DFT results

α-cristobalite SiO2(101) with 4.9 single silanols per nm², band of the O-H stretch of OH bonded to Hf (the 2nd highest in wavenumber of 3 such; one mode per cell) at the reacting site before the step Hf-O-H* + Hf(NMe2)4 → Hf-O-Hf(NMe2)3* + HNMe2 (earlier: HfCl4 binds at O-H and loses Cl as HCl, then H2O replaces the grafted group's Cl with OH, releasing HCl (three times)), 1.6 nm² cell | r2SCAN+rVV10 (remark: such values missed their lab check in r2SCAN+rVV10) | harmonic vibrational wavenumber ν̃ 3852 cm-1 | Morse-estimated fundamental ν_01 3667 cm-1 | harmonic freq. (deuterated, H → D) 2806 cm-1